| Compound | Case | Method | Remark | Result |
|---|---|---|---|---|
| Rh_4 on NH-terminated TiN(111), NH filling every site of the next N layer | energetically preferred flat adsorption geometry | r2SCAN+rVV10 | an idealized termination; the flat form isn't level | minimum Rh–Rh distance within the cluster 2.38 Å; shortest distance to a surface N atom 1.97 Å; Bader charge transfer from the cluster to the support (positive when the cluster loses electrons) 0.52 e; Hirshfeld-partitioned net spin moment on the supported cluster 0.0 Bohr magnetons; metal–support adhesion energy of the whole cluster, with the free cluster held in its adsorbed shape (positive if bound) 4.12 eV |
| 2-atom Rh nanocluster on the Si(100)-(2×1) surface whose dimer atoms are each terminated by one F | putative ground state, reactive adsorption included | r2SCAN+rVV10 | an atom lies within the surface; it reacts with the surface, and a lower structure may well be missing | minimum Rh–Rh distance within the cluster 3.25 Å; shortest distance to a surface Si atom 2.25 Å; Bader charge transfer from the cluster to the support (positive when the cluster loses electrons) -1.67 e; Hirshfeld-partitioned net spin moment on the supported cluster 0.0 Bohr magnetons; metal–support adhesion energy of the whole cluster, with the free cluster held in its adsorbed shape (positive if bound) 9.22 eV |
| a 3-atom Rh cluster on θ-TaN(0001), with a full layer of NH in the places of the next N | lowest flat-lying form | PBEsol | an idealized termination | minimum Rh–Rh distance within the cluster 2.31 Å; shortest distance to a surface N atom 1.99 Å; Bader charge transfer from the cluster to the support (positive when the cluster loses electrons) 0.55 e; Hirshfeld-partitioned net spin moment on the supported cluster 0.0 Bohr magnetons; metal–support adhesion energy of the whole cluster, with the free cluster held in its adsorbed shape (positive if bound) 2.92 eV |